Formula  Case  Method  Remark  Reaction entropy at 298 K and 1 bar [J/(mol K)]  Zero-point contribution to the reaction enthalpy [kJ/mol]
gas-phase protolysis InCp + HCOOH → In(HCOO) + CpH  -  ωB97X-D3(BJ)  -  13.3  -3.1
bimolecular gas-phase insertion step SiCl<sub>2</sub> + WO<sub>2</sub>Cl<sub>2</sub> → WO<sub>2</sub>(SiCl<sub>3</sub>)Cl  -  ωB97X-D3(BJ)  -  -164.0  5.2
protonolysis reaction TaF<sub>5</sub>(g) + HI(g) → TaF<sub>4</sub>I(g) + HF(g)  -  ωB97X-D3(BJ)  -  4.5  6.2
gas-phase ligand exchange MoO2Cl2 + Al(N(CH3)2)3 → MoO2(N(CH3)2)Cl + Al(N(CH3)2)2Cl  -  ωB97X-D3(BJ)  -  20.9  1.3
gas-phase addition Nb((CH3)3CN)(N(CH3)2)3 + H2 → NbH((CH3)3CNH)(N(CH3)2)3  -  ωB97X-D3(BJ)  -  -114.5  23.7
the gas-phase oxidative addition Ir(acac)(CO) + HI → IrH(acac)I(CO)  acac: acetylacetonate  ωB97X-D3(BJ)  -  -146.6  10.1
the gas-phase protolysis ZrCl4 + CH3OH → Zr(CH3O)Cl3 + HCl  -  ωB97X-D3(BJ)  -  -2.8  -10.6
protonolysis reaction SiCl(CH<sub>3</sub>)<sub>3</sub>(g) + HCl(g) → SiCl<sub>2</sub>(CH<sub>3</sub>)<sub>2</sub>(g) + CH<sub>4</sub>(g)  -  ωB97X-D3(BJ)  -  -3.2  7.8
vapor-phase SiH<sub>4</sub> addition to MoO<sub>2</sub>I<sub>2</sub> producing Mo(SiH<sub>3</sub>O)(OH)I<sub>2</sub>  -  ωB97X-D3(BJ)  -  -111.6  12.9
gas-phase oxidative addition WCp2 + CH4 → WH(CH3)Cp2  -  ωB97X-D3(BJ)  -  -168.3  10.5
gas-phase oxidative addition of HI to Mo(CO)5 to form MoHI(CO)5  -  ωB97X-D3(BJ)  -  -138.8  7.3
gas-phase ligand exchange Al(CH3CH(CH3)O)(CH3)2 + BH3 → AlH(CH3)2 + BH2OCH(CH3)2  -  ωB97X-D3(BJ)  -  8.7  4.2
gas-phase abstraction Ir(acac)(CO)2 + Cl → Ir(CH3C(O)CHC(CH2)O)(CO)2 + HCl  acac: acetylacetonate  ωB97X-D3(BJ)  -  23.9  -16.8
gas-phase ligand substitution of the iridium acetylacetonate complex Ir(acac)(CO)<sub>2</sub> with SiH<sub>2</sub>Cl<sub>2</sub> yielding IrH(CO)<sub>2</sub> and SiHCl<sub>2</sub>OC(CH<sub>3</sub>)(CHC(CH<sub>3</sub>)(O))  acac: acetylacetonate  ωB97X-D3(BJ)  -  26.5  -3.0
gas-phase silylation Cu(iPr-amd) + Si2H6 → Cu(SiH3) + SiH3N(C(CH3)(NCH(CH3)2))(CH(CH3)2)  iPr-amd: N,N'-diisopropylacetamidinate  ωB97X-D3(BJ)  -  -6.8  6.9
gas-phase silyl group transfer between Si(CH<sub>3</sub>)<sub>4</sub> and Si<sub>2</sub>H<sub>6</sub> producing CH<sub>3</sub>Si(CH<sub>3</sub>)<sub>2</sub>SiH<sub>3</sub> and SiH<sub>3</sub>CH<sub>3</sub>  -  ωB97X-D3(BJ)  -  18.2  1.0
gas-phase silylation Mo(CH2CHCH2)Cp(CO)2 + SiH4 → Mo(SiH3)Cp(CO)2 + CH3CHCH2  -  ωB97X-D3(BJ)  -  52.5  3.4
homogeneous gas reaction in which MoO<sub>2</sub>Cl<sub>2</sub> and AlH(CH<sub>3</sub>)<sub>2</sub> swap ligands to yield MoH(O)<sub>2</sub>Cl and Al(CH<sub>3</sub>)<sub>2</sub>Cl  -  ωB97X-D3(BJ)  -  8.6  2.8
gas-phase oxygen atom transfer reaction Co(CO)2(NO) + N2O → CoO(CO)2(NO) + N2  -  ωB97X-D3(BJ)  spin-contaminated; a species has a lower, rearranged form  19.7  -11.2
homogeneous gas reaction in which RhCl(CO)<sub>2</sub> and AlH<sub>3</sub> swap ligands to yield RhH(CO)<sub>2</sub> and AlH<sub>2</sub>Cl  -  ωB97X-D3(BJ)  -  22.1  2.4
vapor-phase conversion of RhCl(CO)<sub>2</sub> into RhHClI(CO)<sub>2</sub> via HI oxidative addition  -  ωB97X-D3(BJ)  -  -144.8  9.1
the gas-phase reaction Al(CH3)3 + Si(NH2)(OSiH3)3 → Al(CH3)2(NH2) + Si(CH3)(OSiH3)3  second reactant: a molecular model of an amino group on oxide; surface modeled: silicon oxynitride  ωB97X-D3(BJ)  -  -24.2  5.3
gas-phase silyl group transfer between WOF<sub>4</sub> and SiH<sub>4</sub> producing WO(SiH<sub>3</sub>)F<sub>3</sub> and HF  -  ωB97X-D3(BJ)  -  20.9  1.0
the gas-phase oxidative addition RhCl3 + SiH4 → RhH(SiH3)Cl3  -  ωB97X-D3(BJ)  a ground state's spin is unsure; a species has a lower, rearranged form; the bond is only partly broken in the product  -141.8  7.2
gas-phase reaction HfCp2Cl2 + SiH3OH → Hf(OSiH3)Cp2Cl + HCl  second reactant: a molecular model of a lone silanol, in its smallest model; surface modeled: silica  ωB97X-D3(BJ)  -  -18.4  -9.5
gas-phase reaction Si(OCH3)3(CH2CH2CH3) + cyclo[OSiH2OSiH2OSiH2] → Si(OCH3)2(CH2CH2CH3)(OSiH2OSiH2OSiH2OCH3)  second reactant: a molecular model of a siloxane ring of three Si; surface modeled: silica  ωB97X-D3(BJ)  -  -169.1  4.1
gas-phase reaction Hf(MeCp)2(CH3)2 + Si(NH2)4 → Hf(NHSi(NH2)3)(MeCp)(CH3)2 + MeCpH  second reactant: a molecular model of an amino group; surface modeled: silicon nitride; MeCpH: 1-methylcyclopentadiene  ωB97X-D3(BJ)  the new group bends back onto the metal, which a surface may not allow  29.5  -3.9
formation of HfI<sub>3</sub> and CH<sub>3</sub>I from HfI<sub>4</sub> and CH<sub>3</sub> via gas-phase abstraction  -  ωB97X-D3(BJ)  -  27.7  16.7
the gas-phase reaction Al(CH3CH(CH3)O)(CH3)2 + B(OH)(OSiH3)2 → Al(OB(OSiH3)2)(CH3CH(CH3)O)(CH3) + CH4  second reactant: a molecular model of boron's hydroxyl; surface modeled: silica  ωB97X-D3(BJ)  the new group bends back onto the metal, which a surface may not allow  -74.7  0.7
homogeneous gas reaction in which BCl<sub>3</sub> and AlH(CH<sub>3</sub>)<sub>2</sub> swap ligands to yield BHCl<sub>2</sub> and Al(CH<sub>3</sub>)<sub>2</sub>Cl  -  ωB97X-D3(BJ)  -  10.4  7.1
formation of MoO<sub>2</sub>I and CH<sub>3</sub>I from MoO<sub>2</sub>I<sub>2</sub> and CH<sub>3</sub> via gas-phase abstraction  -  ωB97X-D3(BJ)  -  24.9  14.6
protonolysis reaction MoCl<sub>5</sub>(g) + H<sub>2</sub>O<sub>2</sub>(g) → Mo(OOH)Cl<sub>4</sub>(g) + HCl(g)  -  ωB97X-D3(BJ)  -  -22.4  -8.0